With SevenNet-0 (machine-learned potential), we obtain for cubic strontium hafnium oxide (+1.6% uniaxial strain along [110]) a volume of 14 Å³ per atom.